Computed values

When LaPdSi (I4$_1$md) (+0.75% uniaxial strain along [110]) is calculated with PBEsol, the D(E) averaged from about 0.2 eV below to about 0.2 eV above E$_F$ is 0.624 states/eV per atom, the E$_{strained}$ − E$_{unstrained}$ is 0.322 meV per atom and the axial stress under uniaxial loading (tensile positive) is 0.656 GPa.